- Al4Sb3As (space group P-43m), interstitial Pt, an ordered alloy: r2SCAN+rVV10 (remark: the spin is unsure; a lower state may be missing) unpaired-spin count for q = +1 1, unpaired-spin count for q = 0 0.0, μ_Pt in the PAW sphere at defect charge state q = +1 0.14 Bohr magnetons
- SiIOC(CH3)(CHC(CH3)(O))* → acac* + SiI* step on ScSi(010) (Sc/Si termination, axes c < a < b), acac: acetylacetonate: harmonic transition-state theory on rev-vdW-DF2 (remark: this method missed its lab check on barriers; close to its periodic image, so may depend on the cell's size; the path may rise further; the barrier may be far too high, as the path may not begin at the reactant's lowest pose; only an estimate, as no saddle converged; further bonds break past the saddle) log10 of the forward rate constant in s⁻¹ at 200 °C 3.2, log10 of the forward rate constant in s⁻¹ at 300 °C 4.8, log10 of the forward rate constant in s⁻¹ at 400 °C 6.0, log10 of the reverse rate constant in s⁻¹ at 300 °C, per site at unit coverages -2.4
- reaction MoH2Cp2* + O* → MoH2(Cp)* + cyclo[CH(O)CHCHCHCH]* on Mo(111): rev-vdW-DF2 (remark: this method puts whole depositions too far uphill; an adsorbate's ring lies on the surface, and has nearly left its metal) ΔrE for separately adsorbed species 0.90 eV
- polar orthorhombic (Pca21) HfO2 with Sc on 6.25% of the cation sites and P on 6.25% of the cation sites, stress-free, one quasi-random Hf28Sc2P2O64 cell, uniform polarization reversal through the tetragonal structure: HSE06 on r2SCAN+rVV10 geometries (remark: the tetragonal structure is distorted) calculated energy band gap (at the transition state) 5.65 eV
- CH4 on fluorinated MgO(111) carrying 13.1 bridge-bonded F per nm², coverage 1.09 × 10¹⁴ cm⁻², molecular state: rev-vdW-DF2//r2SCAN+rVV10 (remark: not checked against measurements) electronic adsorption energy ΔE_ads, exothermic negative -0.09 eV
- Y,Mo-codoped polar orthorhombic HfO2 (Pca2₁) with 12.5% Y and 6.25% Mo on the cation sites, fully relaxed, one Hf26Y4Mo2O64 SQS, lowest unconstrained polarization switching pathway found for 32 f.u.: HSE06 on r2SCAN+rVV10 geometries (remark: the saddle is unconfirmed) calculated energy band gap (at the transition state) 3.24 eV
- initially bare β-Si3N4(10-10), after replacing 2.3 N per nm² by 3 Br each, reaction N(surface) + 3/2 Br2(g) → 3 Br(surface) + 1/2 N2(g), 1.32 nm² cell: HSE06//r2SCAN+rVV10 (remark: not checked against measurements; a rebuilt layer, which a real surface needn't reach) avg. reaction energy, zero to current coverage -4.90 eV
- gas-phase abstraction from SiH3N(CH3)2 by atomic bromine to form SiH3N(CH2)(CH3) and HBr: collision-limit rate theory on PW6B95-D3(BJ)//ωB97X-D3(BJ) (remark: no saddle was found, and the real rate may be far lower) base-10 logarithm of an upper limit to the limiting high-pressure rate constant k∞ in cm³ molecule⁻¹ s⁻¹ at 100 °C -9.9, base-10 logarithm of an upper limit to the limiting high-pressure rate constant k∞ in cm³ molecule⁻¹ s⁻¹ at 200 °C -9.6, base-10 logarithm of an upper limit to the limiting high-pressure rate constant k∞ in cm³ molecule⁻¹ s⁻¹ at 300 °C -9.5, base-10 logarithm of an upper limit to the limiting high-pressure rate constant k∞ in cm³ molecule⁻¹ s⁻¹ at 400 °C -9.4
- bulk CaO (space group Fm-3m), etch reaction CaO(s) + 2 HCOOH(g) → Ca(HCOO)2(g) + H2O(g): RPBE//r2SCAN+rVV10 (remark: only r2SCAN+rVV10 has a lab check's verdict) total reaction energy per atom removed -0.13 eV
- ZrSiO4 (space group I41/amd), interstitial Pd: DD-RSH-CAM (remark: a lower state may be missing; less sure for a partly filled d or f shell; this method missed its lab check) (+1/0) defect level above the top of the valence band 4.77 eV, donor ionization energy (+1/0) 3.23 eV, (0/-2) defect level above the top of the valence band 6.59 eV, (0/-2) defect level below the bottom of the conduction band 1.41 eV
- monoclinic ZrO2 (space group P21/c), Ta on Zr's site next to interstitial H, charge -1, spin 1/2, about C1 symmetry, nucleus: Zr with 7 O at 2.07 to 2.26 Å, 3.53 Å from the atom with the most spin: HSE06 (remark: hardly checked against measurements for such a metal; the isotropic part lacks core polarization) ⁹¹Zr anisotropic hyperfine coupling constant b (A∥ = a + 2b) -0.31 MHz
- amorphous ternary oxide containing gallium and zinc in a mole ratio of 2 to 1, O atom (bonded to 3 Ga; 3.36 Å from the defect) at an O vacancy (charge +2; the missing O was bonded to 2 Ga and 1 Zn; nearest metals Ga at 1.8 Å, Zn at 2.3 Å, Ga at 2.4 Å, Ga at 3.1 Å and Ga at 3.1 Å): r²SCAN (remark: such values missed their lab check; a learned potential made the glass) ¹⁷O quadrupole coupling constant (C_Q) 4.85 MHz, η (EFG) 0.21
- Ge, V_Ge-S_Ge pair, M_tot = 0 μ_B at q = 0, M_tot = 1 μ_B at q = -1: DD-r2SCAN (remark: the spin is unsure; depends on the cell's size; such values missed their lab check) Eem^vert (e⁻ capture, initial q = 0) 0.43 eV, vertical absorption energy for exciting an electron from the defect at charge -1 to the conduction band 0.51 eV, vertical transition energy for radiative hole capture, initial charge state -1 0.19 eV, vertical photoionisation energy for hole release from charge state 0 0.27 eV
- gaseous CrCp(CO)(NO)⁺, doublet, cation of: carbonyl(cyclopentadienyl)(nitrosyl)chromium: B2GP-PLYP-D3(BJ)//ωB97X-D3(BJ) (remark: a ground state's spin is unsure) electronic spin-state splitting E(S=5/2) − E(S=1/2) 0.36 eV
- wurtzite AlN(0001) thin-film capacitor with its top and bottom Pt(111) electrodes shorted together, 8 cation planes thick, fcc Pt strained to fit the film, abrupt single-domain model, with 1/3 N removed for each outermost cation at its top interface, polarized away from the top interface: PBEsol with a finer k-mesh on r2SCAN+rVV10 geometries (remark: the same calculation in HSE06 missed its lab check; an electrode reconstructed) electron injection barrier at the electrode from which the polarization points away 2.42 eV, electron barrier height for polarization directed toward the interface 2.93 eV, hole barrier Φh at the interface with negative bound polarization charge 1.81 eV, hole barrier height for polarization directed toward the interface 1.30 eV
- α-cristobalite SiO2(101) with 4.9 single silanols per nm², reaction O-InMe2* + MeNH2 → O-InMe(NHMe)* + CH4 (co-reactant's ligand exchange; following O-H* + InMe3 → O-InMe2* + CH4; the grafted In is bonded to one O and one OH of the surface), 1.63 nm² cell: transition-state theory on rev-vdW-DF2//r2SCAN+rVV10 (remark: r2SCAN+rVV10 missed its lab check on barriers) common logarithm of the rate coefficient in s⁻¹ for reaction from the adsorbed state at T = 100 °C -1.7, common logarithm of the rate coefficient in s⁻¹ for reaction from the adsorbed state at T = 200 °C 1.3, common logarithm of the rate coefficient in s⁻¹ for reaction from the adsorbed state at T = 300 °C 3.2, common logarithm of the rate coefficient in s⁻¹ for reaction from the adsorbed state at T = 400 °C 4.6
- aqueous cleavage of the Sn-O bond of Sn(CH3)(OH)2-OSn(OH)2CH3 (a cluster model of a tin-oxo resist) by H2O2 (keeping its O-O bond), 1 M etchant, 3 more waters treated explicitly, bond from the metal to the incoming group forms first: ωB97M-V/SMD//B3LYP-D4 (remark: this method missed its lab check; the metal has fewer neighbors than in many solids, so may react far more easily than its film; the metal may hold too few waters; ωB97M-V's barriers on metals are below measured ones; forms with a further bridge, which can be much lower, were left out) Δ‡G at 25 °C (greatest increase from the reactants or any preceding local minimum) 13.6 kJ/mol, log₁₀(k_TST/s⁻¹) per bond (25 °C, [etchant] = 1 M) 10.4
- reaction Ti(NH3)CpCl2* → Ti(NH3)CpCl* + Cl* on N/Ti-terminated TiN(100): optB88-vdW//rev-vdW-DF2 (remark: this method puts whole depositions too far uphill) ΔrE for separately adsorbed species -0.09 eV
- amorphous ternary oxide containing gallium and zinc in a mole ratio of 1 to 2, Ga atom (neighbours O at 1.82, 1.88 and 1.89 Å; H at 1.57 Å; nearest metal Zn at 3.15 Å; 1.57 Å from the defect) at interstitial H (charge -1; as H on metal; nearest metals Ga at 1.6 Å, Zn at 2.9 Å, Zn at 3.1 Å, Ga at 3.2 Å and Zn at 3.4 Å): r2SCAN ΔSCF (remark: not checked against measurements; a learned potential made the glass; usually not the lowest form at this charge; without the cell's charged background, about 0.2 eV higher per unit of positive charge) Ga 2p binding energy relative to the average for gallium in the defect-free film -0.50 eV
- AlAs (space group F-43m, cubic), under uniaxial strain perpendicular to (111), in-plane lattice parameters fixed: r²SCAN minimum phonon frequency over q-points commensurate with a small supercell at a tensile strain of 15% (excluding acoustic modes at Γ, imaginary given as negative) 2.61 THz
- MoP (space group P-6m2, hexagonal), unsupported (10-10) film with a thickness of 0.84 nm, made, asymmetric slab of 6 atomic layers, ordered O adlayer of 9.7 atoms/nm² on the P-terminated top surface, T = 300 K, transport along [0001]: PBEsol on rescaled r2SCAN geometries (remark: not checked against measurements) width-normalized ballistic conductance at ΔEF = -0.2 eV 8.43 G₀/nm, width-normalized ballistic conductance at ΔEF = -0.1 eV 6.41 G₀/nm, width-normalized ballistic conductance at ΔEF = +0.1 eV 4.25 G₀/nm, width-normalized ballistic conductance at ΔEF = +0.2 eV 4.20 G₀/nm
- HfSiO4 (space group I41/amd), Y on Hf's site next to interstitial H, charge -1, spin 1/2, about C1 symmetry, nucleus: O with 1 Si at 1.63 Å, 1 Hf at 2.09 Å and 1 Y at 2.41 Å, 1.9 Å from the atom with the most spin: HSE06 (remark: this charge is never the stable one) spin-up minus spin-down p occupation in the atom's PAW sphere 0.115 electrons
- wurtzite AlN (space group P63mc), B on Al's site next to a vacancy of N, net spin 1 μB at charge 0 and 0 μB at charge -1: r²SCAN (remark: a lower electronic state was found; one vibration describes it poorly; such values missed their lab check) Huang–Rhys factor on the q = 0 potential energy surface, starting from the q = -1 structure 25, effective phonon frequency ħΩ for charge state 0 in the 0/-1 configuration coordinate diagram 68 meV, Huang–Rhys factor on the q = -1 potential energy surface, starting from the q = 0 structure 24, effective phonon frequency ħΩ for charge state -1 in the 0/-1 configuration coordinate diagram 50 meV, spectral width of the emission at T = 0 K (h⁺ capture, initial q = -1) 0.49 eV
- cubic Y2O3 (space group Ia-3), Zn migration by the vacancy mechanism, path: the lowest for long-range travel, on Y's site, paired with a vacancy of Y, charge -4: r²SCAN (remark: the pair may not be bound; not checked against measurements) activation barrier for hopping 2.40 eV